Relaxed structures from a DFT study of Al(CH3)3 adsorbed on Al-terminated Al3Ta(110) precovered with 8.6 CH3O per nm²

They can include metastable forms and reference structures, such as a clean host or a free molecule. Learned potentials proposed many of the starting structures, and made any amorphous part.

A slab (Al67C15H45O12Ta18), relaxed in rev-vdW-DF2 with the first 48 atoms held:
157
Lattice="10.8783 0 0 -2.7196 12.8247 0 0 0 27.5" pbc="T T F"
Al 1.36 2.138 6
Al 4.079 2.138 6
Al 6.799 2.138 6
Al 9.518 2.138 6
Al -1.36 6.412 6
Al 1.36 6.412 6
Al 4.079 6.412 6
Al 6.799 6.412 6
Al -1.36 10.687 6
Al 1.36 10.687 6
Al 4.079 10.687 6
Al 6.799 10.687 6
Al 0 0 7.36
Ta 2.72 0 7.36
Al 5.439 0 7.36
Ta 8.159 0 7.36
Ta 0 4.275 7.36
Al 2.72 4.275 7.36
Ta 5.439 4.275 7.36
Al 8.159 4.275 7.36
Al 0 8.55 7.36
Ta 2.72 8.55 7.36
Al 5.439 8.55 7.36
Ta 8.159 8.55 7.36
Al 1.36 2.138 8.72
Al 4.079 2.138 8.72
Al 6.799 2.138 8.72
Al 9.518 2.138 8.72
Al -1.36 6.412 8.72
Al 1.36 6.412 8.72
Al 4.079 6.412 8.72
Al 6.799 6.412 8.72
Al -1.36 10.687 8.72
Al 1.36 10.687 8.72
Al 4.079 10.687 8.72
Al 6.799 10.687 8.72
Ta 0 0 10.079
Al 2.72 0 10.079
Ta 5.439 0 10.079
Al 8.159 0 10.079
Al 0 4.275 10.079
Ta 2.72 4.275 10.079
Al 5.439 4.275 10.079
Ta 8.159 4.275 10.079
Ta 0 8.55 10.079
Al 2.72 8.55 10.079
Ta 5.439 8.55 10.079
Al 8.159 8.55 10.079
Al 1.361 6.414 11.446
Al 4.078 6.416 11.449
Al -1.36 10.691 11.446
Al 1.359 10.693 11.448
Al 1.358 2.139 11.468
Al 4.082 2.14 11.468
Al 6.795 2.141 11.471
Al 9.522 2.139 11.469
Al -1.359 6.416 11.45
Al 6.798 6.417 11.452
Al 4.079 10.694 11.451
Al 6.8 10.693 11.452
Ta 2.719 0.008 12.712
Ta 8.158 0.013 12.714
Ta 0.001 4.29 12.713
Ta 5.438 4.296 12.718
Ta 2.717 8.541 12.677
Ta 8.162 8.538 12.679
Al 0.001 0.012 12.925
Al 5.437 0.011 12.925
Al 2.72 4.29 12.912
Al 8.158 4.306 12.905
Al -0.001 8.573 12.893
Al 5.44 8.598 12.898
Al 1.348 2.191 14.245
Al 4.09 2.191 14.245
Al 6.788 2.222 14.247
Al 9.528 2.222 14.247
Al -1.358 6.451 14.217
Al 1.358 6.455 14.197
Al 4.081 6.485 14.202
Al 6.802 6.476 14.223
Al -1.348 10.693 14.185
Al 1.348 10.69 14.188
Al 4.093 10.731 14.206
Al 6.778 10.736 14.203
O -0.006 1.909 15.527
O 5.444 1.908 15.528
O 2.718 2.231 15.545
O 8.158 2.328 15.539
O 2.723 6.257 15.492
O 8.16 6.267 15.503
O 0.009 6.581 15.509
O 5.434 6.686 15.504
O -0.003 10.393 15.521
O 5.437 10.428 15.521
O 2.717 10.699 15.513
O 8.156 10.687 15.506
H 3.585 8.925 16.203
H 7.259 8.932 16.204
H 4.624 0.147 16.281
H 0.821 0.154 16.286
H 6.392 0.226 16.292
H 9.93 0.223 16.291
H 3.603 4.575 16.328
H -1.854 8.962 16.308
H 1.806 4.646 16.418
H 1.823 9.01 16.358
C 2.745 9.592 16.439
C 8.123 9.572 16.421
H 0.004 12.276 16.409
C -0.037 0.813 16.454
C 5.478 0.811 16.454
H 7.295 4.638 16.453
H 9.085 4.704 16.506
C 2.734 5.235 16.475
C 8.165 5.303 16.558
H -0.038 8.352 16.62
C -0.004 11.211 16.695
C 0.033 7.264 16.766
C 5.42 6.909 16.91
C 5.441 10.87 16.88
C 2.723 2.24 16.97
C 8.16 2.255 16.964
H 4.554 11.484 17.089
H 6.34 11.466 17.09
H 4.514 7.462 17.2
H 6.304 7.489 17.216
H 8.165 1.204 17.297
H 1.826 2.75 17.349
H 3.621 2.753 17.343
H 0.976 7.039 17.284
H -0.904 11.011 17.295
H 0.884 11 17.306
H 2.727 1.212 17.367
H 7.261 2.743 17.367
H 9.052 2.755 17.367
H 5.432 5.946 17.45
H -0.805 6.921 17.391
H -0.021 1.2 17.486
H 5.456 1.195 17.486
H 2.824 5.709 17.478
H 8.116 5.816 17.534
H 2.853 9.979 17.466
H 8.055 9.953 17.454
H 5.431 10 17.557
H 0.103 4.42 18.187
C 0.308 4.4 19.272
H 4.497 4.388 19.381
H 3.106 7.584 19.419
H 0.251 3.346 19.59
H 1.344 7.736 19.609
Al 2.059 5.218 19.664
H -0.521 4.943 19.753
H 3.465 3.026 19.872
C 2.226 7.165 19.935
C 3.644 4.102 20.019
H 2.373 7.38 21.008
H 3.984 4.238 21.06

A slab (Al67C15H45O12Ta18), relaxed in rev-vdW-DF2 with the first 48 atoms held:
157
Lattice="10.8783 0 0 -2.7196 12.8247 0 0 0 27.5" pbc="T T F"
Al 1.36 2.138 6
Al 4.079 2.138 6
Al 6.799 2.138 6
Al 9.518 2.138 6
Al -1.36 6.412 6
Al 1.36 6.412 6
Al 4.079 6.412 6
Al 6.799 6.412 6
Al -1.36 10.687 6
Al 1.36 10.687 6
Al 4.079 10.687 6
Al 6.799 10.687 6
Al 0 0 7.36
Ta 2.72 0 7.36
Al 5.439 0 7.36
Ta 8.159 0 7.36
Ta 0 4.275 7.36
Al 2.72 4.275 7.36
Ta 5.439 4.275 7.36
Al 8.159 4.275 7.36
Al 0 8.55 7.36
Ta 2.72 8.55 7.36
Al 5.439 8.55 7.36
Ta 8.159 8.55 7.36
Al 1.36 2.138 8.72
Al 4.079 2.138 8.72
Al 6.799 2.138 8.72
Al 9.518 2.138 8.72
Al -1.36 6.412 8.72
Al 1.36 6.412 8.72
Al 4.079 6.412 8.72
Al 6.799 6.412 8.72
Al -1.36 10.687 8.72
Al 1.36 10.687 8.72
Al 4.079 10.687 8.72
Al 6.799 10.687 8.72
Ta 0 0 10.079
Al 2.72 0 10.079
Ta 5.439 0 10.079
Al 8.159 0 10.079
Al 0 4.275 10.079
Ta 2.72 4.275 10.079
Al 5.439 4.275 10.079
Ta 8.159 4.275 10.079
Ta 0 8.55 10.079
Al 2.72 8.55 10.079
Ta 5.439 8.55 10.079
Al 8.159 8.55 10.079
Al -1.36 6.415 11.445
Al 1.36 6.415 11.444
Al 4.079 6.414 11.45
Al 6.799 6.414 11.449
Al 1.355 2.133 11.47
Al 4.085 2.133 11.468
Al 6.794 2.133 11.468
Al 9.523 2.133 11.469
Al -1.36 10.695 11.45
Al 1.36 10.695 11.45
Al 4.079 10.696 11.45
Al 6.8 10.696 11.451
Ta 2.719 0.011 12.714
Ta 8.159 0.01 12.715
Ta 0 4.284 12.704
Ta 5.439 4.285 12.705
Ta 2.719 8.547 12.677
Ta 8.16 8.547 12.678
Al -0.001 0 12.945
Al 2.721 4.274 12.903
Al 8.157 4.275 12.902
Al 0 8.58 12.899
Al 5.439 8.582 12.896
Al 2.72 12.823 12.943
Al 6.791 2.207 14.248
Al -1.353 6.424 14.179
Al 1.354 6.425 14.178
Al 4.088 6.44 14.19
Al 6.791 6.439 14.192
Al -1.363 10.676 14.207
Al 1.363 10.675 14.207
Al 4.077 10.669 14.209
Al 6.802 10.671 14.208
Al 1.352 2.204 14.254
Al 4.086 2.207 14.25
Al 9.527 2.208 14.254
O 0 1.965 15.535
O 5.439 1.958 15.528
O 2.718 6.279 15.457
O 8.161 6.28 15.459
O 0.001 6.575 15.487
O 5.439 6.595 15.486
O 0 10.49 15.545
O 5.44 10.48 15.543
O 2.722 2.251 15.561
O 8.156 2.256 15.558
O 2.72 10.709 15.557
O 8.158 10.713 15.557
H 2.719 8.649 15.967
H 8.155 8.652 15.961
H -0.008 12.476 16.141
H 5.445 12.469 16.134
H 0.007 8.504 16.313
H 0.877 0.297 16.416
H 4.559 0.276 16.374
H 6.321 0.277 16.375
H 9.993 0.302 16.419
H 1.845 4.678 16.437
H 5.441 8.462 16.429
C -0.002 0.934 16.538
C 5.44 0.907 16.508
H 3.642 4.736 16.485
H 7.237 4.747 16.503
H 9.034 4.686 16.451
C 2.721 5.335 16.529
C 8.159 5.345 16.539
C 2.719 9.617 16.498
C 8.16 9.617 16.495
C -0.001 7.447 16.617
C -0.003 11.469 16.591
C 5.442 11.462 16.587
C 5.437 7.393 16.681
C 2.729 2.321 16.988
C 8.149 2.323 16.985
H -1.822 9.67 17.127
H 1.825 9.675 17.133
H 3.61 9.671 17.137
H 7.272 9.672 17.138
H -0.914 7.264 17.21
H 0.908 7.255 17.218
H 6.336 11.348 17.215
H -0.897 11.352 17.22
H 0.894 11.359 17.218
H 4.546 11.352 17.214
H 1.832 2.843 17.349
H 9.046 2.843 17.348
H 3.624 2.854 17.337
H 7.253 2.856 17.334
H 4.54 7.158 17.272
H 6.329 7.152 17.279
H 2.738 1.309 17.423
H 8.138 1.31 17.418
H 5.439 1.344 17.519
H 0.001 1.393 17.539
H 2.678 5.866 17.494
H 8.205 5.884 17.5
H 0.003 4.605 18.04
C -0.012 4.77 19.132
H 8.381 7.282 19.441
H 0.852 4.226 19.549
H 9.949 4.294 19.514
Al 0.057 6.7 19.531
H 2.655 7.064 19.501
H 1.8 8.625 19.493
H -1.517 8.765 19.532
C 1.774 7.598 19.893
C -1.591 7.723 19.885
H 1.921 7.691 20.984
H 9.109 7.779 20.974

A slab (Al67C15H45O12Ta18), relaxed in rev-vdW-DF2 with the first 48 atoms held:
157
Lattice="10.8783 0 0 -2.7196 12.8247 0 0 0 27.5" pbc="T T F"
Al 1.36 2.138 6
Al 4.079 2.138 6
Al 6.799 2.138 6
Al 9.518 2.138 6
Al -1.36 6.412 6
Al 1.36 6.412 6
Al 4.079 6.412 6
Al 6.799 6.412 6
Al -1.36 10.687 6
Al 1.36 10.687 6
Al 4.079 10.687 6
Al 6.799 10.687 6
Al 0 0 7.36
Ta 2.72 0 7.36
Al 5.439 0 7.36
Ta 8.159 0 7.36
Ta 0 4.275 7.36
Al 2.72 4.275 7.36
Ta 5.439 4.275 7.36
Al 8.159 4.275 7.36
Al 0 8.55 7.36
Ta 2.72 8.55 7.36
Al 5.439 8.55 7.36
Ta 8.159 8.55 7.36
Al 1.36 2.138 8.72
Al 4.079 2.138 8.72
Al 6.799 2.138 8.72
Al 9.518 2.138 8.72
Al -1.36 6.412 8.72
Al 1.36 6.412 8.72
Al 4.079 6.412 8.72
Al 6.799 6.412 8.72
Al -1.36 10.687 8.72
Al 1.36 10.687 8.72
Al 4.079 10.687 8.72
Al 6.799 10.687 8.72
Ta 0 0 10.079
Al 2.72 0 10.079
Ta 5.439 0 10.079
Al 8.159 0 10.079
Al 0 4.275 10.079
Ta 2.72 4.275 10.079
Al 5.439 4.275 10.079
Ta 8.159 4.275 10.079
Ta 0 8.55 10.079
Al 2.72 8.55 10.079
Ta 5.439 8.55 10.079
Al 8.159 8.55 10.079
Al 4.04 2.119 11.406
Al 6.786 2.118 11.417
Al 9.532 2.123 11.388
Al 1.341 6.433 11.43
Al -1.346 10.665 11.41
Al 6.783 10.688 11.436
Al 4.073 6.415 11.459
Al 6.791 6.428 11.476
Al 1.381 10.662 11.463
Al 4.064 10.692 11.459
Al 9.482 6.44 11.586
Al 1.337 2.106 11.698
Ta -0.047 4.314 12.687
Ta 8.13 8.665 12.692
Ta 5.464 12.823 12.711
Al 2.662 4.305 12.848
Ta 2.736 8.552 12.756
Ta 0 12.702 12.759
Al 5.433 0.052 12.89
Al 8.162 4.149 12.871
Ta 5.436 4.188 12.878
Al -0.029 8.491 12.887
Al 5.457 8.639 12.924
Al 8.171 12.626 12.865
Al 3.868 2.135 14.033
Al 9.891 2.089 14.012
Al 6.909 2.024 14.119
Al 1.146 6.283 14.14
Al 4.311 6.288 14.129
Al 6.992 6.317 14.159
Al 1.348 10.633 14.237
Al 4.068 10.803 14.26
Al -1.32 10.577 14.381
Al 6.771 10.708 14.351
O 2.764 7.072 14.814
Al 1.729 0.771 15.189
Al -1.042 5.017 15.156
O 2.552 2.428 15.311
O 8.468 6.329 15.297
O 5.6 6.72 15.41
O -0.029 1.407 15.484
O 2.647 11.187 15.465
O 0.098 10.144 15.598
O 8.159 10.788 15.647
H 5.359 0.43 15.737
H 8.039 8.309 15.731
O 5.322 10.595 15.667
H 1.095 3.798 15.765
O 0.33 6.175 15.825
H -1.118 7.903 15.758
H 3.518 8.647 15.917
H 7.475 0.898 16.031
H 2.786 4.366 16.006
C 8.762 7.538 16.023
C 2.739 7.885 16.004
H 1.765 8.373 16.035
H 9.334 0.123 16.101
C 2.093 3.512 16.113
Al 5.72 3.485 16.079
C 7.298 1.969 16.193
H 8.258 2.499 16.212
H 5.862 8.617 16.179
C 2.418 12.336 16.3
C 10.11 0.77 16.541
O 9.598 3.978 16.542
C 5.745 7.592 16.541
H 1.363 12.374 16.593
O 2.051 0.073 16.792
H 2.896 7.256 16.892
C 0.337 10.033 17.005
H 10.792 0.171 17.134
H 7.381 5.361 17.124
H 6.613 7.283 17.126
H 8.703 7.345 17.109
C 8.152 10.618 17.069
C 5.02 10.656 17.066
H 9.646 1.528 17.173
H 3.884 1.759 17.17
H 6.882 2.017 17.209
H 2.052 3.214 17.167
C 0.55 6.312 17.237
H 4.873 7.512 17.196
H 1.404 9.841 17.189
H 3.97 10.376 17.226
H 3.064 12.299 17.188
H 8.051 9.555 17.34
C 6.535 4.729 17.407
H -0.256 9.21 17.431
C 4.54 2.582 17.455
H 0.779 7.35 17.504
H -1.801 11.018 17.479
H 0.079 10.973 17.506
H 7.318 11.168 17.511
H 5.175 11.678 17.451
H 1.377 5.663 17.568
H 5.65 9.964 17.641
H 5.729 5.355 17.821
H -0.355 6.022 17.774
C 9.635 3.844 17.931
H 3.94 3.335 17.989
C 1.957 0.5 18.128
H 1.541 1.518 18.237
H 5.255 2.197 18.206
H 6.862 4.073 18.231
H 8.988 3.008 18.258
H -0.217 3.63 18.293
H 9.258 4.736 18.466
H 2.95 0.5 18.614
H -1.416 12.648 18.72

A slab (Al67C15H45O12Ta18), relaxed in rev-vdW-DF2 with the first 48 atoms held:
157
Lattice="10.8783 0 0 -2.7196 12.8247 0 0 0 27.5" pbc="T T F"
Al 1.36 2.138 6
Al 4.079 2.138 6
Al 6.799 2.138 6
Al 9.518 2.138 6
Al -1.36 6.412 6
Al 1.36 6.412 6
Al 4.079 6.412 6
Al 6.799 6.412 6
Al -1.36 10.687 6
Al 1.36 10.687 6
Al 4.079 10.687 6
Al 6.799 10.687 6
Al 0 0 7.36
Ta 2.72 0 7.36
Al 5.439 0 7.36
Ta 8.159 0 7.36
Ta 0 4.275 7.36
Al 2.72 4.275 7.36
Ta 5.439 4.275 7.36
Al 8.159 4.275 7.36
Al 0 8.55 7.36
Ta 2.72 8.55 7.36
Al 5.439 8.55 7.36
Ta 8.159 8.55 7.36
Al 1.36 2.138 8.72
Al 4.079 2.138 8.72
Al 6.799 2.138 8.72
Al 9.518 2.138 8.72
Al -1.36 6.412 8.72
Al 1.36 6.412 8.72
Al 4.079 6.412 8.72
Al 6.799 6.412 8.72
Al -1.36 10.687 8.72
Al 1.36 10.687 8.72
Al 4.079 10.687 8.72
Al 6.799 10.687 8.72
Ta 0 0 10.079
Al 2.72 0 10.079
Ta 5.439 0 10.079
Al 8.159 0 10.079
Al 0 4.275 10.079
Ta 2.72 4.275 10.079
Al 5.439 4.275 10.079
Ta 8.159 4.275 10.079
Ta 0 8.55 10.079
Al 2.72 8.55 10.079
Ta 5.439 8.55 10.079
Al 8.159 8.55 10.079
Al -1.36 6.414 11.445
Al 1.36 6.415 11.45
Al 6.799 6.414 11.444
Al 1.355 2.133 11.47
Al 4.084 2.133 11.47
Al 6.795 2.133 11.468
Al 9.523 2.133 11.466
Al 4.08 6.415 11.45
Al -1.36 10.696 11.451
Al 1.36 10.696 11.451
Al 4.079 10.695 11.45
Al 6.799 10.695 11.451
Ta 2.72 0.012 12.716
Ta 8.158 0.01 12.714
Ta 0 4.286 12.705
Ta 5.44 4.284 12.705
Ta 2.72 8.546 12.679
Ta 8.159 8.545 12.677
Al 2.72 4.28 12.903
Al 8.159 4.276 12.902
Al 0.001 8.583 12.896
Al 5.438 8.58 12.898
Al -2.719 12.822 12.944
Al 2.719 12.823 12.946
Al 6.789 2.203 14.248
Al 9.528 2.204 14.245
Al -1.348 6.443 14.178
Al 1.351 6.432 14.197
Al 4.087 6.431 14.195
Al 6.79 6.431 14.178
Al -1.363 10.672 14.209
Al 1.363 10.671 14.209
Al 4.075 10.671 14.208
Al 6.802 10.669 14.207
Al 1.353 2.212 14.251
Al 4.087 2.213 14.256
O 0 1.961 15.529
O 5.44 1.965 15.535
O 2.719 6.282 15.468
O 8.162 6.267 15.456
O -0.006 6.592 15.489
O 5.446 6.58 15.485
O -0.001 10.483 15.544
O 5.438 10.485 15.541
O 8.16 2.246 15.551
O 2.718 2.275 15.559
O 2.719 10.708 15.559
O 8.158 10.71 15.557
H 2.732 8.646 15.96
H 8.177 8.65 15.963
H 0.007 12.471 16.136
H 5.44 12.472 16.135
H 0.895 0.295 16.393
H 4.56 0.292 16.402
H 6.322 0.299 16.413
H 10.012 0.27 16.375
H -0.007 8.467 16.415
H 5.381 8.469 16.382
C 0.004 0.914 16.514
C 5.438 0.929 16.531
H 3.602 4.729 16.515
H 7.289 4.678 16.451
H 9.094 4.713 16.46
C 8.179 5.321 16.51
C 2.719 9.611 16.495
C 8.157 9.615 16.497
H 1.804 4.774 16.557
C 2.72 5.381 16.577
C 0.002 11.464 16.587
C 5.438 11.465 16.586
C -0.013 7.4 16.676
C 5.467 7.409 16.657
C 2.713 2.335 16.987
C 8.17 2.312 16.976
H -1.838 9.681 17.147
H 1.818 9.656 17.121
H 3.605 9.672 17.141
H 7.254 9.657 17.119
H 6.414 7.253 17.192
H 0.896 11.348 17.217
H -0.895 11.356 17.214
H 4.541 11.354 17.212
H 6.331 11.351 17.216
H 7.27 2.829 17.339
H 9.064 2.846 17.325
H 1.815 2.86 17.341
H 4.634 7.126 17.318
H -0.915 7.174 17.264
H 0.874 7.164 17.282
H 2.711 1.32 17.415
H 8.181 1.3 17.413
H 3.607 2.86 17.35
H -0.012 1.356 17.523
H 5.43 1.382 17.535
H 8.181 5.872 17.477
H 2.758 5.952 17.521
H 5.49 4.572 18.142
C 5.701 4.494 19.223
H 9.878 4.599 19.344
H 8.391 7.757 19.429
H 5.679 3.423 19.482
H 6.622 7.842 19.61
H 4.856 4.982 19.738
Al 7.423 5.354 19.65
H 8.896 3.203 19.845
C 7.524 7.302 19.937
C 9.042 4.284 19.993
H 9.39 4.428 21.03
H 7.656 7.515 21.013

A slab (Al67C15H45O12Ta18), relaxed in rev-vdW-DF2 with the first 48 atoms held:
157
Lattice="10.8783 0 0 -2.7196 12.8247 0 0 0 27.5" pbc="T T F"
Al 1.36 2.138 6
Al 4.079 2.138 6
Al 6.799 2.138 6
Al 9.518 2.138 6
Al -1.36 6.412 6
Al 1.36 6.412 6
Al 4.079 6.412 6
Al 6.799 6.412 6
Al -1.36 10.687 6
Al 1.36 10.687 6
Al 4.079 10.687 6
Al 6.799 10.687 6
Al 0 0 7.36
Ta 2.72 0 7.36
Al 5.439 0 7.36
Ta 8.159 0 7.36
Ta 0 4.275 7.36
Al 2.72 4.275 7.36
Ta 5.439 4.275 7.36
Al 8.159 4.275 7.36
Al 0 8.55 7.36
Ta 2.72 8.55 7.36
Al 5.439 8.55 7.36
Ta 8.159 8.55 7.36
Al 1.36 2.138 8.72
Al 4.079 2.138 8.72
Al 6.799 2.138 8.72
Al 9.518 2.138 8.72
Al -1.36 6.412 8.72
Al 1.36 6.412 8.72
Al 4.079 6.412 8.72
Al 6.799 6.412 8.72
Al -1.36 10.687 8.72
Al 1.36 10.687 8.72
Al 4.079 10.687 8.72
Al 6.799 10.687 8.72
Ta 0 0 10.079
Al 2.72 0 10.079
Ta 5.439 0 10.079
Al 8.159 0 10.079
Al 0 4.275 10.079
Ta 2.72 4.275 10.079
Al 5.439 4.275 10.079
Ta 8.159 4.275 10.079
Ta 0 8.55 10.079
Al 2.72 8.55 10.079
Ta 5.439 8.55 10.079
Al 8.159 8.55 10.079
Al 4.076 2.147 11.309
Al 1.336 2.142 11.38
Al 4.051 6.42 11.416
Al 6.815 6.418 11.395
Al 6.784 10.68 11.434
Al 6.807 2.124 11.486
Al 9.509 2.093 11.504
Al 9.517 6.404 11.464
Al -1.333 10.706 11.465
Al 1.354 10.693 11.501
Al 4.079 10.68 11.486
Al 1.328 6.413 11.612
Ta 2.711 0.059 12.723
Ta -0.069 4.168 12.676
Ta 8.191 8.605 12.688
Ta 2.724 8.605 12.802
Ta 5.418 12.779 12.759
Al 8.157 4.181 12.897
Ta 5.45 4.326 12.858
Al 2.629 4.417 12.926
Al 5.468 8.481 12.882
Al 0.004 8.604 12.888
Al -2.692 12.781 12.889
Al 5.441 0.031 12.989
Al 3.985 2.285 13.816
Al 1.348 2.199 14.003
Al 6.958 6.434 14.038
Al -1.013 6.299 14.139
Al 4.118 6.428 14.108
Al 6.822 10.605 14.199
Al 6.735 2.086 14.294
Al -1.441 10.537 14.348
Al 4.117 10.684 14.251
O 1.329 12.041 14.397
O 8.542 1.403 14.722
Al 9.792 2.943 14.945
Al 1.62 10.119 15.001
Al 1.839 7.446 15.064
O 8.37 6.417 15.325
O 5.486 10.035 15.384
H 4.468 0.914 15.511
O 0.28 6.573 15.494
O 0.471 2.097 15.641
C 1.153 12.819 15.592
H 9.734 0.039 15.688
H 2.819 0.263 15.701
Al 5.307 3.946 15.701
O -0.135 10.368 15.681
O 8.041 10.914 15.652
O 3.191 6.392 15.793
H 5.749 8.01 15.77
C 8.769 0.523 15.854
O 3.076 10.943 15.878
H 5.269 12.583 15.877
H 9.039 8.232 16.116
H 0.912 4.702 16.193
C 5.283 8.906 16.222
H 2.683 3.942 16.265
H 4.208 8.721 16.315
H 0.915 0.249 16.429
H 6.388 0.848 16.356
C 6.343 1.946 16.389
C 8.48 7.334 16.428
O 1.774 8.672 16.447
H 3.303 2.305 16.463
O 9.106 3.39 16.509
C 0.287 5.55 16.51
H 1.517 12.296 16.478
C 3.562 3.365 16.58
H -0.736 5.196 16.64
H 8.766 1.091 16.791
C 0.744 1.277 16.776
H 7.485 7.634 16.772
H 7.225 2.323 16.913
H 7.464 4.653 16.874
H 5.466 2.135 17.023
C -0.308 10.764 17.049
C 7.64 10.861 17.023
C 6.413 4.878 17.087
H 6.567 11.071 17.098
H -0.774 11.75 17.112
H 6.318 5.97 17.151
C 3.517 6.328 17.192
H 5.721 9.076 17.218
C 3.453 11.043 17.242
H 1.632 1.653 17.306
H 4.453 5.794 17.335
H 8.996 6.838 17.264
H 4.521 11.291 17.327
H -0.105 1.277 17.468
H 0.658 5.957 17.458
H 7.83 9.865 17.455
H 0.664 10.827 17.547
H 3.617 7.341 17.607
H 0.101 8.241 17.64
H -0.925 10.034 17.584
H 8.17 11.61 17.627
H 3.708 3.515 17.668
H 2.728 5.787 17.733
C 1.186 8.405 17.721
H 2.887 11.849 17.746
H 3.274 10.096 17.773
C 9.446 3.385 17.862
H -0.341 3.461 18.039
H 6.154 4.463 18.08
H 1.631 7.511 18.172
H 9.094 2.462 18.374
H 8.962 4.232 18.387
H 1.371 9.235 18.418
